Simulation summary

Calculations on CeO2 (Fm-3m, No. 225) (fluorite phase, (111)[11-2] shear deformation with the remaining strain components free to relax) with r2SCAN meta-GGA yield a d(Ce–O) of the most stretched bond at shear strain γ = 17.5% of 2.558 Å.

With r2SCAN+rVV10, we obtain for the 180° domain wall on the (11-20) plane in wurtzite Al0.917Lu0.083N (a-plane (armchair) inversion domain boundary, one random occupation of 240 lattice sites) a mean Al bond length in the bulk-like region of a domain of 1.899 Å, a mean Lu bond length in the bulk-like region of a domain of 2.133 Å, a mean Al bond length at the domain wall of 1.892 Å and a mean Lu bond length at the domain wall of 2.158 Å.